DFT results

TiSi2 (Cmcm), La migration by the vacancy mechanism, on Si's site, paired with a vacancy of Si, axes a < c < b by r²SCAN -> q_Bader(La) at the transition state 0.99 e, La magnetic moment at the saddle point 0 Bohr magnetons, relaxation volume at the saddle point 18.3 Å^3, shortest La–Ti separation in the transition-state geometry 2.67 Å, shortest La–Si separation in the transition-state geometry 2.87 Å
Ni3Si (Pm-3m), La on Si's site by r²SCAN -> q_Bader(La) 0.96 e, local magnetic moment on La 0 Bohr magnetons, defect relaxation volume 16.8 Å^3, shortest La-Ni interatomic distance 2.62 Å